Si, S-vacancy pair (S_Si–v_Si), charge -1, spin 1/2, about Cs symmetry, nucleus: Si with 4 Si at 2.36 Å, 4.09 Å from the atom with the most spin, mean of 2 alike
functional: DD-PBE0 on HSE06 geometries
remark: sensitive to the k-mesh
net spin on the atom (in its Voronoi cell): 0.016 electrons